Calculated properties

Calculations on the gas-phase protolysis Ru(C2H5)Cp(CO)2 + PH3 → Ru(C2H5)(PH2)(CO)2 + CpH with transition-state theory with Eckart tunneling on PW6B95-D3(BJ)//ωB97X-D3(BJ) (remark: the same calculation in ωB97M-V missed its lab check on rates) yield a log10 of the rate constant in cm³ molecule⁻¹ s⁻¹ (100 °C, high-pressure limit) of -33.6, a log10 of the rate constant in cm³ molecule⁻¹ s⁻¹ (200 °C, high-pressure limit) of -29.3, a log10 of the rate constant in cm³ molecule⁻¹ s⁻¹ (300 °C, high-pressure limit) of -26.6 and a log10 of the rate constant in cm³ molecule⁻¹ s⁻¹ (400 °C, high-pressure limit) of -24.6.
With G0W0@ωB97X-D3(BJ)//ωB97X-D3(BJ), we obtain for gaseous Si(tBu)F2 (name: (tert-butyl)difluorosilicon) (remark: not checked against measurements) a binding energy of occupied level 13 (counted from the highest, with levels of like energy grouped) of 16.5 eV, a binding energy of occupied level 14 (counted from the highest, with levels of like energy grouped) of 16.7 eV, a binding energy of occupied level 15 (counted from the highest, with levels of like energy grouped) of 17.2 eV, a binding energy of occupied level 16 (counted from the highest, with levels of like energy grouped) of 18.3 eV, a binding energy of occupied level 17 (counted from the highest, with levels of like energy grouped) of 19.4 eV and a binding energy of occupied level 18 (counted from the highest, with levels of like energy grouped) of 19.8 eV.
With vdW-DF2, we obtain for CpZr(NMe2)3 adsorbed on clean Ta(110) (undissociated, 0.81 molecules/nm²) (remark: partly dissociated, with a bond stretched by over 18%; at best metastable, as a reacted form is lower in r2SCAN+rVV10) a shortest bond from adsorbate Zr to surface Ta of 3.07 Å.
Calculations on an ordered monolayer of the alcohol C4H10O (R-OH → RO* + H*, R = butyl, H* on a surface anion) on clean wz-ZnO(10-10) surface (grafting density 4.47 molecules/nm², 3 per simulation cell) with rev-vdW-DF2 (remark: this kind of calculation missed its lab check; such tilts were far too large; protons moved, so the layer isn't quite the equation's product) yield a mean tilt of the tails from the surface normal of 48 degrees.